HSE06 on r²SCAN geometries gives a Zn atom (bonded to 4 O; 3.50 Å from the defect) at an O vacancy holding one H (charge -1; as H on metal; the missing O was bonded to 2 In and 2 Zn; nearest metals Zn at 1.6 Å, Zn at 2.2 Å, In at 2.3 Å, In at 2.6 Å and Zn at 3.1 Å) in amorphous InGaZnO4 (remark: such values missed their lab check; a learned potential made the glass; it may ionize in a larger cell; metals trap two of the electrons, and in HSE06 such forms are almost never as stable as charge +1; includes a lasting rearrangement of the glass) a ⁶⁷Zn quadrupolar coupling constant C_Q of 14.2 MHz.